DFT results

Sn$_4$AuSb$_3$ (space group Pmn2$_1$) / vdW-DF2 / density of states within about 0.4 eV of the Fermi level 0.231 states/eV per atom
Al$_3$Ir (space group P6$_3$/mmc), Pt-on-Ir substitution, dopant: Pt, 5.56% / rMS-RPBEl / density of states within about 0.4 eV of the Fermi level 0.235 states/eV per atom
Pd$_9$PtNb$_2$ (space group P4/mmm), neutral Pt-on-Pd antisite (site 3 of 4), 24 atoms per supercell / rMS-RPBEl / density of states within about 0.4 eV of the Fermi level 0.493 states/eV per atom
Pt$_{11}$PdHf$_2$Sc$_2$ (space group I4/mmm) / PBEsol / density of states within about 0.4 eV of the Fermi level 0.447 states/eV per atom / energy of mixing from ScHfPt6 and ScHfPd6 in the P4/mmm structure -1.993 meV/atom
Zr$_3$Hf$_5$N$_4$ (space group Cm) / PBEsol / density of states within about 0.4 eV of the Fermi level 0.706 states/eV per atom / shear modulus (Hill average) 74.88 GPa / Young's modulus (Hill average) 196.3 GPa / highest zone-centre vibration of the computed cell 521.3 cm⁻¹ / energy of mixing from Hf2N and Zr2N in the P-3m1 structure -1.421 meV/atom / Poisson's ratio (Hill average) 0.311
Co$_6$NbTa$_6$ (space group R$\bar{3}$m) / r2SCAN / density of states within about 0.4 eV of the Fermi level 0.973 states/eV per atom / shear modulus (Hill average) 117.1 GPa / Young's modulus (Hill average) 302.6 GPa / elastic constant C11 429.8 GPa / elastic constant C12 135.4 GPa / elastic constant C13 158.5 GPa
Zr2CuTe4 (space group Fd-3m), neutral Zr-on-Cu antisite, 28-atom cell / HSE06 / density of states within about 0.4 eV of the Fermi level 0.486 states/eV per atom
AlSc$_5$Mg$_4$ (space group P4/mmm), Mn-on-Mg substitution (14-fold site), 1 of 16 replaced / PBEsol / density of states within about 0.4 eV of the Fermi level 0.927 states/eV per atom
GaAlZn$_4$Hf$_{10}$ (space group Cmmm) / LDA / density of states within about 0.4 eV of the Fermi level 0.811 states/eV per atom
Ti5TaSb2 (space group P-4m2) / PBEsol / density of states within about 0.4 eV of the Fermi level 1.358 states/eV per atom
SnIn$_4$Ag$_3$Sr$_2$ (space group P$\bar{4}$m2) / HSE06 / density of states within about 0.4 eV of the Fermi level 0.347 states/eV per atom
RhV (space group P4/mmm), Co-on-Rh substitution, 1 of 16 replaced / r2SCAN / density of states within about 0.4 eV of the Fermi level 1.027 states/eV per atom